Calculated properties

## amorphous In-Zn oxide (In:Zn = 1:2), O atom (bonded to 2 In and 1 Zn; 3.82 Å from the defect) at interstitial H (charge -1; as H on metal; nearest metals In at 1.9 Å, In at 1.9 Å, In at 3.1 Å, Zn at 3.1 Å and Zn at 3.2 Å)
LAK on r2SCAN geometries results
remark: such values missed their lab check; a learned potential made the glass; usually not the lowest form at this charge; the sign means little, as η is near 1
quadrupole coupling C_Q of ¹⁷O: -4.41 MHz

## amorphous InGaZnO₄ quenched at 3 K/ps, O atom (bonded to 1 In, 1 Ga and 2 Zn at 1.94 to 2.18 Å), defect-free, quenched sample 4
r2SCAN with semicore states results
remark: such values missed their lab check; a learned potential made the glass
quadrupole coupling C_Q of ¹⁷O: 3.33 MHz

## amorphous Ga-Zn oxide (Ga:Zn = 2:1), O atom (bonded to 1 Ga and 2 Zn; 3.50 Å from the defect) at interstitial H (charge -1; as H on metal; nearest metals Ga at 1.6 Å, Zn at 1.8 Å, Ga at 2.9 Å, Ga at 3.2 Å and Zn at 3.2 Å)
HSE06 on r2SCAN geometries results
remark: such values missed their lab check; a learned potential made the glass; usually not the lowest form at this charge; includes a lasting rearrangement of the glass
quadrupole coupling C_Q of ¹⁷O: 3.71 MHz

## amorphous InGaZnO_x (In/Ga/Zn molar ratio 2/2/1), O atom (bonded to 2 In and 2 Ga at 1.82 to 2.26 Å), defect-free, quenched sample 5
DFT-r2SCAN results
remark: such values missed their lab check; a learned potential made the glass
quadrupole coupling C_Q of ¹⁷O: -2.93 MHz
field-gradient asymmetry η: 0.16

## amorphous InGaZnO_x (In/Ga/Zn molar ratio 1/3/2), O atom (bonded to 1 Ga and 3 Zn; 2.82 Å from the defect) at an O vacancy (charge 0; the missing O was bonded to 1 In, 1 Ga and 2 Zn; nearest metals Ga at 1.4 Å, Zn at 1.4 Å, In at 2.5 Å, Zn at 2.7 Å and Zn at 3.4 Å)
DFT-r2SCAN results
remark: such values missed their lab check; a learned potential made the glass
quadrupole coupling C_Q of ¹⁷O: -2.64 MHz
field-gradient asymmetry η: 0.80

## amorphous In-Zn-O with In:Zn = 1:1, O atom (bonded to 3 In and 1 Zn; 3.48 Å from the defect) at interstitial H (charge -1; as a hydroxyl; nearest metals Zn at 2.5 Å, In at 2.6 Å, In at 2.7 Å, Zn at 2.8 Å and In at 2.8 Å)
LAK on r2SCAN geometries results
remark: such values missed their lab check; a learned potential made the glass; it may ionize in a larger cell; metals trap two of the electrons, and in HSE06 such forms are almost never as stable as charge +1; includes a lasting rearrangement of the glass
quadrupole coupling C_Q of ¹⁷O: 2.48 MHz

## amorphous In-Zn-O with In:Zn = 1:5, O atom (bonded to 1 In and 3 Zn; 2.55 Å from the defect) at an O vacancy (charge +2; the missing O was bonded to 4 Zn; nearest metals Zn at 2.0 Å, Zn at 2.4 Å, Zn at 2.4 Å, Zn at 2.5 Å and Zn at 3.2 Å)
DFT-r2SCAN results
remark: such values missed their lab check; a learned potential made the glass; includes a lasting rearrangement of the glass
quadrupole coupling C_Q of ¹⁷O: -2.72 MHz
field-gradient asymmetry η: 0.34

## amorphous InGaZnO_x (In/Ga/Zn molar ratio 2/1/2), O atom (bonded to 3 In and 1 Ga; 2.86 Å from the defect) at interstitial H (charge +1; as a hydroxyl; nearest metals Ga at 2.3 Å, Ga at 2.3 Å, Zn at 2.7 Å, In at 2.8 Å and Zn at 3.0 Å)
HSE06 on r2SCAN geometries results
remark: such values missed their lab check; a learned potential made the glass
quadrupole coupling C_Q of ¹⁷O: -2.46 MHz

## amorphous InGaZnO_x (In/Ga/Zn molar ratio 10/1/1), O atom (bonded to 3 In at 2.04 to 2.16 Å), defect-free, quenched sample 3
LAK on r2SCAN geometries results
remark: such values missed their lab check; a learned potential made the glass
quadrupole coupling C_Q of ¹⁷O: 4.09 MHz

## amorphous In-Ga-Zn oxide (In:Ga:Zn = 1:3:6), O atom (bonded to 4 Zn; 3.40 Å from the defect) at interstitial H (charge -1; as H on metal; nearest metals Zn at 1.7 Å, In at 1.8 Å, In at 2.7 Å, Zn at 3.3 Å and In at 3.4 Å)
LAK on r2SCAN geometries results
remark: such values missed their lab check; a learned potential made the glass; usually not the lowest form at this charge
quadrupole coupling C_Q of ¹⁷O: -1.68 MHz

## amorphous Ga2O3, O atom (neighbours Ga at 1.84 Å (which has 4 O), Ga at 1.96 Å (5 O), Ga at 2.04 Å (4 O); 2.48 Å from the defect) at an O vacancy (charge 0; the missing O was bonded to 3 Ga; nearest metals Ga at 1.4 Å, Ga at 1.6 Å, Ga at 2.1 Å, Ga at 3.0 Å and Ga at 3.4 Å)
LAK on r2SCAN geometries results
remark: such values missed their lab check; a learned potential made the glass
quadrupole coupling C_Q of ¹⁷O: 5.54 MHz
field-gradient asymmetry η: 0.89

## amorphous In₂O₃, O atom (neighbours In at 2.09 Å (which has 6 O), In at 2.09 Å (5 O), In at 2.23 Å (5 O); 3.59 Å from the defect) at an O vacancy (charge +2; the missing O was bonded to 3 In; nearest metals In at 2.5 Å, In at 2.9 Å, In at 3.2 Å, In at 3.6 Å and In at 3.8 Å)
DFT-r2SCAN results
remark: such values missed their lab check; a learned potential made the glass; includes a lasting rearrangement of the glass
quadrupole coupling C_Q of ¹⁷O: 4.64 MHz
field-gradient asymmetry η: 0.31